Task: estimate the DFT-r2SCAN result for YPtGe (Pnma).
Answer: E$_f$ -1.23 eV per atom

Task: estimate the DFT-r2SCAN result for Na2RuNbO6 (Imma).
Answer: E$_f$ -1.97 eV per atom

Task: estimate the DFT-r2SCAN result for HfNbO4 (P-1).
Answer: E$_f$ -3.28 eV per atom

Q: What does DFT-r2SCAN give for Ir$_5$Sn$_7$ (I4mm)?
A: The E$_f$ is -0.27 eV per atom.